Calculated properties

the wet-etch reaction in which aqueous OH⁻ breaks the Si-Si bond of silicon modeled as a Si(OH)$_{3}$-SiH$_{3}$ cluster (4 further explicit waters, etchant at 1 mol/L, associative path) was studied in r2SCAN-D4/SMD//B3LYP-D4 (remark: this method missed its lab check; the change with temperature is unreliable), where its decadic logarithm of the Eyring–Polanyi rate per bond in s⁻¹ at 80 °C with etchant at 1 mol dm⁻³ equals 4.4.
Disorder due to antisite defects in copper dialuminide (I4/mcm) (long-range order parameter 0.74, where 1 is ordered and 0 random, atoms at rest, averaged over directions) was studied in LDA + Kubo-Greenwood on PBEsol geometries (remark: not checked against measurements), where its ρ$_{0}$ equals 14.7 μΩ·cm.
Within RPBE//r2SCAN+rVV10, the reaction H(surface) + HI(g) → I(surface) + H2(g) on Si0.5Ge0.5(100)-(2×1), with one H on each dimer atom, after replacing 0.8 H per nm² by I (1.23 nm² cell) (remark: r2SCAN+rVV10 missed its lab check on metals; one random arrangement of the alloy) is found to have an average reaction energy from zero to this coverage of -0.77 eV.
cubic SiC (3C, F-43m) doped with 7.6×10²⁰ cm⁻³ Al (1.56% of the Si sites) (periodic array of neutral dopants, at the undoped r2SCAN lattice, no spin-orbit coupling) was studied in TASK on r2SCAN geometries (remark: not checked against measurements), where its penetration of the Fermi level into the valence band equals 0.092 eV and its depth of the Fermi level below the CBM equals 2.055 eV.
A Cl atom (in CH3AlCl; bonded to Al; accepting 3 H bonds from N) of the adsorbed product of the step N-H* + AlMe2Cl → N-AlMeCl* + CH4 on AlN(10-10), with one NH2 on each top Al and one H on each top N (coverage 1.08 per nm²) was studied in HSE06 ΔSCF on r2SCAN+rVV10 geometries (remark: not checked against measurements; the product may have lower forms), where its core-level Cl 2p3/2 binding-energy shift (relative to Cl bonded to Al in gaseous AlMe2Cl) equals -2.09 eV.
Phenylphosphonic acid adsorbed on Mo (110), bare (1.12 nm² cell) was studied in optB88-vdW//r2SCAN+rVV10 (remark: not checked against measurements), where its E$_{ads}$ of the molecule (negative = bound) equals -3.56 eV.
Within HSE06 ΔSCF on r2SCAN geometries, a nearest-neighbor O$_\text{i}$–Ga$_\text{In}$ pair in bixbyite diindium trioxide (Ia-3) (charge +2, on the In site with 6 O at 2.13 to 2.23 Å, atom: In with 6 O at 2.10 to 2.59 Å, 3.5 Å from the defect) (remark: such values missed their lab check, which had only other elements) is found to have an indium 3d core-electron binding energy minus its value at the same site in the defect-free lattice of 0.99 eV and an In 3d XPS chemical shift vs. the mean of all indium sites in the defect-free crystal of 1.00 eV.
Within HSE06, an In atom (bonded to 4 As at 2.62 Å; 0.7 Å into the In0.5Al0.5As from the interface) in a stack of In$_{0.5}$Al$_{0.5}$As coherently grown on (001)-oriented In$_{0.5}$Ga$_{0.5}$As (remark: one small model of the interface; the alloy is an ordered stand-in) is found to have a ground-state IAO charge of In of 0.25 e.